1. Ge₂NiY (Cmcm), +1% biaxial strain in the (010) plane: r²SCAN lattice constant a 4.143 Å, length of lattice vector b 16.51 Å, unit-cell edge length c 4.147 Å, density ρ 6.857 g/cm3, average nearest-neighbor distance ⟨d_NN⟩ 2.512 Å, shortest Ge–neighbor distance in the first coordination shell 2.280 Å
2. Ge₃Hf₂O₉Sn (P4/mmm), at 1.5 GPa: r²SCAN lattice constant a 4.046 Å, unit-cell edge length c 12.07 Å, density ρ 7.041 g/cm3, average nearest-neighbor distance ⟨d_NN⟩ 2.177 Å, average distance from the Ge site to its 12 nearest neighbors 2.855 Å
3. CrPbTb (Pnma): PBE lattice constant a 7.615 Å, length of lattice vector b 4.516 Å, unit-cell edge length c 8.617 Å
4. Co₃CrV₄ (P4/mmm), +1% biaxial strain in the (001) plane: PBEsol lattice constant a 2.895 Å, unit-cell edge length c 11.24 Å, density ρ 7.622 g/cm3, average nearest-neighbor distance ⟨d_NN⟩ 2.475 Å, shortest V–neighbor distance in the first coordination shell 2.468 Å, distance from V to its farthest first-shell neighbor 2.895 Å